Simulation summary

Within rev-vdW-DF2, an ordered monolayer of the carboxylic acid C9H18O2 (R-COOH → RCOO* + ½ H2, R = octyl) on bare W(110) (4.72 molecules per nm², 1 per cell) (remark: this kind of calculation missed its lab check) is found to have a coating thickness t (highest atom of the surface before coating to highest atom of the monolayer, H ignored) of 11.3 Å.
An O atom (bonded to 2 In and 2 Zn; to 1 In and 3 Zn without the defect; 1.76 Å from the defect) at an O vacancy (charge +2; the missing O was bonded to 2 In and 2 Zn; nearest metals In at 2.0 Å, Zn at 2.3 Å, Zn at 2.3 Å, In at 3.0 Å and Zn at 3.4 Å) in amorphous In-Ga-Zn oxide (In:Ga:Zn = 3:1:1) was studied in r2SCAN (remark: such values missed their lab check; a learned potential made the glass; includes a lasting rearrangement of the glass), where its C_Q(¹⁷O) equals 0.65 MHz and its asymmetry ηQ of the quadrupole coupling tensor equals 0.69.
The reaction NH3(g) → NH2* + H* (dissociative adsorption) at neighbouring atoms of two dimers in one row (bare Ge and bare Ge) on clean Ge(001) 2×1 (surface cell area 2.56 nm²) was studied in rev-vdW-DF2//r2SCAN+rVV10 (remark: r2SCAN+rVV10 missed its lab check on barriers), where its activation energy from the adsorbed state equals 1.26 eV, its ETS − E(separated reactants) equals 0.25 eV and its reverse barrier equals 0.73 eV.
Within optB86b-vdW, a bilayer of α-In2Se3-type Ga2Se3 (fourfold side down) midway between AbBcA BcCaB and AbBcA CaAbC stacking (site order: bottom to top, uppercase = anion) (remark: not checked against measurements; rough, as the gap is nearly or fully closed; sensitive to the choice of valence shells) is found to have an energy relative to AbBcA BcCaB stacking of 21.67 meV per unit cell and a vertical separation between the closest atomic planes of neighboring layers of 3.283 Å.
Within rev-vdW-DF2, surface-bound WBr3 on silicon-terminated tetragonal WSi2(112) is found to have a closest W(ads)–Si(surf) contact of 2.47 Å, a minimum W(ads)-W(surf) bond distance of 3.17 Å, a closest Br(ads)–Si(surf) contact of 2.37 Å and a length of the longest W-Br bond within the adsorbed species of 2.83 Å.
an isolated pair of neutral Cd atoms (lowest electronic state found, spin-unrestricted) was studied in scalar-relativistic r2SCAN, where its twice the total spin projection (2S_z) at 0.9 Å equals 2, its twice the total spin projection (2S_z) at 1 Å equals 2, its twice the total spin projection (2S_z) at 1.1 Å equals 2, its twice the total spin projection (2S_z) at 1.2 Å equals 2, its twice the total spin projection (2S_z) at 1.3 Å equals 2 and its twice the total spin projection (2S_z) at 1.4 Å equals 2.
Within RPBE on rescaled r2SCAN geometries, a free-standing 1.17 nm thick (001) film of moly disilicide (MoSi2) (space group I4/mmm) ([110] transport at 300 K, 9 atomic layers, two Si-terminated surfaces with an as-cut outer Si–Mo interlayer distance of 1.29 Å) (remark: not checked against measurements) is found to have a width-normalized ballistic conductance of 3.76 G₀/nm, a ballistic Landauer conductance per cross-sectional area G/A of 0.246 ×10¹⁵ S/m², a Sharvin conductance per unit area relative to the bulk value of 2.12 and a conductivity normalised by its bulk value at the same constant τ of 1.86.
A Zn atom (bonded to 4 O; 3.57 Å from the defect) at an O vacancy (charge 0; the missing O was bonded to 2 In and 1 Zn; nearest metals Zn at 1.6 Å, In at 1.9 Å, In at 1.9 Å, Ga at 3.3 Å and Zn at 3.6 Å) in amorphous InGaZnO4 cooled from the melt at 3 K/ps was studied in r2SCAN (remark: such values missed their lab check; a learned potential made the glass), where its ⁶⁷Zn C_Q equals -23.4 MHz and its asymmetry ηQ of the quadrupole coupling tensor equals 0.56.
Within rev-vdW-DF2, the elementary step BHCl2* + * → BHCl* + Cl* on Ru(0001) (remark: this method missed its lab check) is found to have an activation energy from the adsorbed reactant of 0.08 eV and a TS energy vs. gas-phase reactant of -2.07 eV.
P21/c-phase HfO2 doped with tantalum (12.5% of cation sites), charge-balanced by cation vacancies (3.12% of cation sites) (relaxed lattice parameters and positions (zero stress), one Hf27Ta4O64 SQS, no configurational averaging) was studied in HSE06, where its average low-frequency dielectric constant at constant strain equals 17.9, its lowest principal clamped static permittivity ε^S equals 15.0, its intermediate principal value of the clamped static dielectric tensor equals 18.6 and its largest eigenvalue of the static dielectric tensor at fixed strain equals 20.2.
Within PBEsol, diffusion of interstitial Ga in elemental silicon (Si) (path: the lowest for long-range travel, charge +1) (remark: the same calculation in r2SCAN missed its lab check) is found to have a lowest principal value of the migration dipole tensor, P_saddle − ⟨P_ground⟩ with the ground state averaged over its orientations (positive when it dilates the lattice) of -8.7 eV, a ΔP2 (ΔP1 ≤ ΔP2 ≤ ΔP3), principal values of the saddle-point elastic dipole minus the orientation-averaged ground-state dipole, positive = expansive of 6.3 eV and a largest principal value of the saddle-point elastic dipole tensor relative to the orientationally averaged ground-state dipole tensor (positive for lattice expansion) of 6.3 eV.
Within CCSD(T)//ωB97X-D3(BJ), gaseous SiF (name: fluorosilylidyne radical) is found to have an adiabatic ionization potential of 7.36 eV and an AEA of 0.83 eV.
the gas-phase reaction Hf(OMe)3(OEt) → Hf(OH)(OMe)3 + C2H4 was studied in PBE0-D3(BJ) (remark: not checked against measurements), where its Δ‡H at 298 K (one step) equals 271.4 kJ/mol and its entropy change from reactants to transition state at 298 K and 1 bar, one step equals 7 J/(mol K).
Within ωB97M-V/C-PCM//B3LYP-D4, the aqueous cleavage of the Si-O bond of Si(OH)3-OSi(OH)3 (a cluster model of SiO2) by acid hydrolysis with H3O⁺ (4 further explicit waters, etchant at 1 mol/L, associative path) (remark: this method missed its lab check; probably too high, as the hydronium must stay beside the bond) is found to have a Gibbs free energy barrier at 25 °C (largest rise from the reactants or any preceding minimum) of 81.6 kJ/mol and a log₁₀(k_TST/s⁻¹) per bond (25 °C, [etchant] = 1 M) of -1.5.
interstitially incorporated In in amorphous Ta4N5 (initially placed in the largest voids and relaxed, averaged over sites) was studied in r2SCAN (remark: a learned potential made the glass), where its QB(In) at the TS of the lowest-Ea hop equals 0.53 e, its In Bader volume in the transition state for the lowest-barrier migration hop equals 17.8 Å3, its magnetic moment of In at the easiest hop's saddle equals 0.0 Bohr magnetons and its nearest-neighbour distance of In at the saddle point of the lowest-barrier hop equals 2.21 Å.
ZnEt2 adsorbed on chlorinated monoclinic HfO2(-111), with 2.3 terminal Cl and 6.9 bridging Cl per nm² (molecularly adsorbed at 0.76 per nm²) was studied in r2SCAN+rVV10, where its minimum nonbonded Zn(ads)···Cl(surf) distance equals 3.17 Å.